Simulation summary

Crystal; Space group; System; Method; Remark; ΔE (vs. C2/m phase) [meV/atom]
TaTe2; P63/mmc, #194; -; PET-OMAD-S (machine-learned potential); doubtful: it includes the strain energy of another functional's geometry; 21.96
ilmenite-type CdSnO3; -; -; GGA-PBEsol; -; -99.44
Ta2S5; Pbam; -; GGA-PBE; -; 13.74
BiI; Pm-3m, #221; -; DFT-LDA; doubtful: it includes the strain energy of another functional's geometry; 450.4
rutile TiO2; -; -; r²SCAN; doubtful: it includes the strain energy of another functional's geometry; 6.86
cubic SrRuO3; Pm-3m; -; GGA-PBEsol; "not the ground state; doubtful: it includes the strain energy of another functional's geometry"; 6.05
As2SeTe2; R3m, #160; -; PBE+D3; doubtful: it includes the strain energy of another functional's geometry; -36.94
TiO; P-62m; -; r²SCAN; doubtful: it includes the strain energy of another functional's geometry; -66.21
CuAu-ordered GaAlN2; -; -; PET-OMat-S+D3(BJ) (machine-learned potential); -; -171.6
zinc-blende SiGe; -; -; GGA-PBEsol; -; 7.00
InSn; P63/mmc, #194; -; revPBE; doubtful: it includes the strain energy of another functional's geometry; 83.75
Ga2O3; R3m, #160; -; DFT-LDA; -; 59.52
LiAsSe2; C2/m, #12; P-1 before relaxation; GGA-PBE; doubtful: it includes the strain energy of another functional's geometry; -0.05
trigonal Se; P3121, #152; -; r²SCAN; doubtful: it includes the strain energy of another functional's geometry; -222.2
TiMo; R-3m; -; WC; doubtful: it includes the strain energy of another functional's geometry; 94.23
CuIn3; P63/mmc, #194; -; r²SCAN; doubtful: it includes the strain energy of another functional's geometry; 83.82
CoGe; P63/mmc, #194; -; GGA-PBEsol; doubtful: it includes the strain energy of another functional's geometry; 83.07
HfZrO4; I41/a, #88; -; MACE-MPA-0+D3(BJ) (machine-learned potential); -; -23.74
InTe; R3m, #160; -; PBEsol+D3(BJ); doubtful: it includes the strain energy of another functional's geometry; 28.18
MgSiO3 perovskite; -; -; GGA-PBEsol; -; -59.96
MoAs2; Pa-3; -; WC; doubtful: it includes the strain energy of another functional's geometry; 725.5
NbO2; I41/a; -; AM05; doubtful: it includes the strain energy of another functional's geometry; -28.04
Mg3ZnO4; Pm-3m, #221; -; GGA-PBE; -; 0.55
K2AuF4; C2/m; started as P2/c; r²SCAN; -; -0.01